{"compound": "VCrIrSi", "space_group": "F-43m", "system": "(110) surface, 4.1 Å film", "method": "GGA-PBEsol", "remark": "doubtful", "average distance from each atom to its closest neighbor [Å]": 2.417, "slab thickness between the outermost nuclei [Å]": 2.257, "shortest interatomic distance [Å]": 2.356}